Compound & System & Functional & Remark & Length of the shortest nitrogen–tantalum bond [Å] & Longest N–Ta bond length [Å] & N–Mo bond length to the adsorbate [Å] \\
\hline
distorted cubic TaN(100) without adsorbates & surface N atom (bonded to 5 Ta, and to Mo of the adsorbate; 0.6 Å below the adsorbate-free surface's top heavy atom) beside intact adsorbed MoO2Cl2, areal coverage of 0.65 per square nanometer & r²SCAN+rVV10 & the thin slab distorts; the surface is metastable, as it has a lower form & 2.23 & 2.26 & 2.13 \\